FrRb3Na2Bi2 (P3m1) / r²SCAN+rVV10 / electron effective mass m*: 0.11 m₀
intermetallic BaPt5Ga3 (Cmcm) / r²SCAN / free-carrier plasma frequency: 3.25 eV / Fermi velocity vF (rms): 4.65 ×10⁵ m/s / ρλ: 23.2 ×10⁻¹⁶ Ω m² / minimum plasma frequency: 2.89 eV / maximum plasma frequency: 3.64 eV / ρλ product along the best axis: 18.2 ×10⁻¹⁶ Ω m²